Calculated properties

crystal; symmetry; system; functional; remark; result
bixbyite In2O3; #206; Hg substituting for In, In site, CN = 6 (O), d_avg = 2.19 Å, M = 1 μB (q = 0), 0 μB (q = -1); DD-r2SCAN; -; "mass-weighted displacement ΔQ between the charge states (0/-1) 2.08 amu^½ Å; largest displacement of an atom between the charge states (0/-1) 0.18 Å"
c-BN; -; vanadium substituting for B, total magnetic moment 1 μB for q = +1 and 2 μB for q = 0; HISS; -; "mass-weighted displacement ΔQ between the charge states (+1/0) 0.54 amu^½ Å; largest displacement of an atom between the charge states (+1/0) 0.05 Å"
near-interfacial O_i defect in an a-HfO2/a-InGa3Zn2O8 stack; -; 1.0 Å from interface 2 inside amorphous InGa3Zn2O8, coordinated by 1 Hf + 1 In + 2 O in the +2 charge state and by 2 Hf + 1 In in the -2 state; DFT-HSE06; "one site in one model; a metastable level; the glass itself may hold the carrier; the defect moves or rebonds away from this site; this method missed its lab check; includes rebonding"; mass-weighted displacement ΔQ between the charge states (0/-1) 15.1 amu^½ Å
2H-AlN; -; Fe substituting for Al, total magnetic moment 4 μB for q = +1 and 5 μB for q = 0; DD-r2SCAN; -; "mass-weighted displacement ΔQ between the charge states (+1/0) 0.90 amu^½ Å; largest displacement of an atom between the charge states (+1/0) 0.07 Å"
β-Ga2O3; -; P substituting for O, 3-fold Ga-coordinated O site, mean distance 1.87 Å, total magnetic moment 1 μB for q = +2 and 0 μB for q = +1, metastable configuration for q = +2; DFT-HSE06; one charge is never the lowest (negative U); "mass-weighted displacement ΔQ between the charge states (+2/+1) 2.47 amu^½ Å; largest displacement of an atom between the charge states (+2/+1) 0.17 Å"
alpha-Al2O3; R-3c; Li on Al's site, net spin 2 μB at charge +2 and 1 μB at charge +1; DFT-HSE06; -; "mass-weighted displacement ΔQ between the charge states (+2/+1) 1.46 amu^½ Å; largest displacement of an atom between the charge states (+2/+1) 0.15 Å"
4H-SiC; P63mc; Cl on C's site next to interstitial F, on the hexagonal site of C, net spin 1 μB at charge +1 and 0 μB at charge 0; DFT-r2SCAN; depends on the cell's size; "mass-weighted displacement ΔQ between the charge states (+1/0) 0.85 amu^½ Å; largest displacement of an atom between the charge states (+1/0) 0.12 Å"
monoclinic ZrO2; P21/c; Pd on Zr's site, net spin 1 μB at charge -3 and 0 μB at charge -4; HISS; it has rearranged away from the named sites; "mass-weighted displacement ΔQ between the charge states (-3/-4) 12.54 amu^½ Å; largest displacement of an atom between the charge states (-3/-4) 1.10 Å"
ZrHfO4; #7; H-vacancy pair (H_i–V_O), on the O sublattice with 1 Hf and 2 Zr neighbours, average bond length 2.11 Å, total magnetization 1 μB for q = -2 and 0 μB for q = -3; DFT-HSE06; -; "mass-weighted displacement ΔQ between the charge states (-2/-3) 3.98 amu^½ Å; largest displacement of an atom between the charge states (-2/-3) 0.37 Å"
β-Si3N4; #176; vacancy-Hf pair (V_N–Hf_Si), N site, CN = 3 (Si), d_avg = 1.73 Å, M = 1 μB (q = +2), 0 μB (q = +1); DFT-HSE06; one charge is never the lowest (negative U); "mass-weighted displacement ΔQ between the charge states (+2/+1) 4.90 amu^½ Å; largest displacement of an atom between the charge states (+2/+1) 0.77 Å"
monoclinic HfO2; #14; Cu-Sc pair (Cu_i–Sc_Hf), spin magnetic moments of 0 and 1 μB in charge states 0 and -1, respectively, metastable in charge state 0; DFT-HSE06; one charge is never the lowest (negative U); "mass-weighted displacement ΔQ between the charge states (0/-1) 3.01 amu^½ Å; largest displacement of an atom between the charge states (0/-1) 0.18 Å"
interstitial C atom close to the interface between SiO2 and 4H-SiC(11-20); -; 0.7 Å into the amorphous SiO2 from interface 2, bonded to 1 C + 1 O at charge +2, bonded to 1 C + 1 O + 1 Si at charge -2; DFT-HSE06; "one site in one model; this method missed its lab check; includes rebonding"; mass-weighted displacement ΔQ between the charge states (+2/0) 6.7 amu^½ Å
diamond cubic Si; Fd-3m; Ga on Si's site next to Zn on Si's site, net spin 1 μB at charge 0 and 0 μB at charge -1; DD-r2SCAN; depends on the cell's size; "mass-weighted displacement ΔQ between the charge states (0/-1) 0.87 amu^½ Å; largest displacement of an atom between the charge states (0/-1) 0.06 Å"
O vacancy near the amorphous La2O3/amorphous SiO2 interface; -; 2-coordinated site (all Si) in amorphous SiO2, 3.3 Å away from interface 2; DFT-HSE06; "one site in one model; a metastable level; this method missed its lab check; includes rebonding"; mass-weighted displacement ΔQ between the charge states (+1/0) 14.8 amu^½ Å
rutile SnO2; P42/mnm; Mo on Sn's site, net spin 0 μB at charge +2 and 1 μB at charge +1; DFT-r2SCAN; -; "mass-weighted displacement ΔQ between the charge states (+2/+1) 1.76 amu^½ Å; largest displacement of an atom between the charge states (+2/+1) 0.09 Å"
zinc-blende InP; -; Ta substituting for In, total magnetic moment 1 μB for q = +1 and 2 μB for q = 0; DD-r2SCAN; -; "mass-weighted displacement ΔQ between the charge states (+1/0) 1.42 amu^½ Å; largest displacement of an atom between the charge states (+1/0) 0.04 Å"
near-interfacial In_i defect in an a-Al2O3/a-InGaZn4O7 stack; -; 4.6 Å into the amorphous Al2O3 from interface 1, bonded to 5 O at charge +3, bonded to 1 Al + 3 O at charge +1; DFT-HSE06; "one site in one model; one charge is only metastable; includes a wider rearrangement of the stack; not converged with the cell's size; this method missed its lab check; includes rebonding"; mass-weighted displacement ΔQ between the charge states (+3/+1) 20.7 amu^½ Å
Ga on Hf's site near the interface of amorphous HfO2 on amorphous In3GaZn2O8; -; 1.9 Å into the amorphous HfO2 from interface 1, at a site bonded to 8 O; DFT-HSE06; "one site in one model; a metastable level; includes a wider rearrangement of the stack; involves a charge at which the stack's own anions bond to each other; not converged with the cell's size; this method missed its lab check; includes rebonding"; mass-weighted displacement ΔQ between the charge states (+1/0) 12.9 amu^½ Å
cubic Sc2O3; #206; N substituting for O, spin magnetic moments of 1 and 2 μB in charge states +4 and +3, respectively, metastable in charge state +4; DFT-HSE06; "may be a broken-symmetry spin state; one charge is never the lowest (negative U); an unsure charge correction; one charge would lose its carrier to a band"; "mass-weighted displacement ΔQ between the charge states (+4/+3) 2.11 amu^½ Å; largest displacement of an atom between the charge states (+4/+3) 0.24 Å"
In vacancy near the interface of Al2O3 on an In-terminated InP(001) surface; -; interface 1 (Al2O3 on the upper cation-terminated (001) face of InP), 3.5 Å into InP, bonded to 4 P; DFT-HSE06; "one site in one model; one charge is only metastable; the defect moves or rebonds away from this site; this method missed its lab check; includes rebonding"; mass-weighted displacement ΔQ between the charge states (0/-3) 23.3 amu^½ Å
quartz-type GeO2; -; Ge vacancy, spin magnetic moments of 0 and 1 μB in charge states 0 and -1, respectively, metastable in charge state 0; HISS; "it has rearranged away from the named sites; one charge is never the lowest (negative U)"; "mass-weighted displacement ΔQ between the charge states (0/-1) 19.30 amu^½ Å; largest displacement of an atom between the charge states (0/-1) 1.74 Å"
rhombohedral AlLaO3; #167; Fe substituting for Al, total magnetic moment 3 μB for q = +2 and 2 μB for q = +1; DD-r2SCAN; "the spin is unsure; a lower electronic state was found"; "mass-weighted displacement ΔQ between the charge states (+2/+1) 1.48 amu^½ Å; largest displacement of an atom between the charge states (+2/+1) 0.06 Å"
diamond-cubic Ge; -; P-P pair (P_Ge–P_Ge), total magnetic moment 0 μB for q = +2 and 1 μB for q = +1; HISS; the pair isn't bound at some charges; "mass-weighted displacement ΔQ between the charge states (+2/+1) 3.67 amu^½ Å; largest displacement of an atom between the charge states (+2/+1) 0.23 Å"
wurtzite GaN; P63mc; B on Ga's site next to Li on Ga's site, net spin 1 μB at charge +1 and 0 μB at charge 0, in a metastable form at charge +1; DD-r2SCAN; the same atoms are lower as another defect; "mass-weighted displacement ΔQ between the charge states (+1/0) 1.81 amu^½ Å; largest displacement of an atom between the charge states (+1/0) 0.21 Å"
cubic GaP; -; Sb substituting for Ga, total magnetic moment 1 μB for q = +1 and 0 μB for q = 0; DD-r2SCAN; -; "mass-weighted displacement ΔQ between the charge states (+1/0) 4.18 amu^½ Å; largest displacement of an atom between the charge states (+1/0) 0.27 Å"
anatase TiO2; -; Fe substituting for Ti, total magnetic moment 4 μB for q = 0 and 5 μB for q = -1; DFT-r2SCAN; -; "mass-weighted displacement ΔQ between the charge states (0/-1) 2.07 amu^½ Å; largest displacement of an atom between the charge states (0/-1) 0.21 Å"
near-interfacial O_i defect in an a-Al2O3/a-InGa3Zn2O8 stack; -; in a-InGa3Zn2O8 2.2 Å from interface 1, nearest neighbours 1 Al + 1 In + 1 Zn when q = +2, 2 Al + 1 Ga + 1 Zn when q = -2; DFT-HSE06; "one site in one model; one charge is only metastable; the glass itself may hold the carrier; includes a wider rearrangement of the stack; not converged with the cell's size; its depth differs with its charge; this method missed its lab check; includes rebonding"; mass-weighted displacement ΔQ between the charge states (0/-1) 26.4 amu^½ Å
α-quartz SiO2; #154; Cu-C pair (Cu_i–C_O), spin magnetic moments of 0 and 1 μB in charge states +3 and +2, respectively, metastable in charge state +2; DD-r2SCAN; "the same atoms are lower as another defect; the pair isn't bound at some charges; an unsure charge correction"; "mass-weighted displacement ΔQ between the charge states (+3/+2) 9.96 amu^½ Å; largest displacement of an atom between the charge states (+3/+2) 1.18 Å"
cubic Y2O3; -; Sb substituting for Y, Y site, CN = 6 (O), d_avg = 2.28 Å, M = 0 μB (q = +2), 1 μB (q = +1); DD-r2SCAN; one charge is never the lowest (negative U); "mass-weighted displacement ΔQ between the charge states (+2/+1) 2.41 amu^½ Å; largest displacement of an atom between the charge states (+2/+1) 0.29 Å"
N on O's site near the interface of amorphous Al2O3 on amorphous InGaZnO4; -; 1.4 Å into the amorphous Al2O3 from interface 2, at a site bonded to 3 Al; DFT-HSE06; "one site in one model; a metastable level; the glass itself may hold the carrier; this method missed its lab check; includes rebonding"; mass-weighted displacement ΔQ between the charge states (+1/0) 12.2 amu^½ Å
zinc-blende SiGe; -; vacancy-B pair (V_Ge–B_Ge), ordered compound, not a random alloy, M_tot(q = -1) = 0 μB, M_tot(q = -2) = 1 μB, q = -1 in a local, not global, energy minimum; DFT-r2SCAN; "the same atoms are lower as another defect; the spin is unsure; the pair isn't bound at some charges"; "mass-weighted displacement ΔQ between the charge states (-1/-2) 1.54 amu^½ Å; largest displacement of an atom between the charge states (-1/-2) 0.24 Å"
cubic Cu2O; #224; H in an interstitial position, spin magnetic moments of 1 and 0 μB in charge states 0 and -1, respectively, metastable in charge state 0; DD-r2SCAN; -; "mass-weighted displacement ΔQ between the charge states (0/-1) 6.72 amu^½ Å; largest displacement of an atom between the charge states (0/-1) 0.85 Å"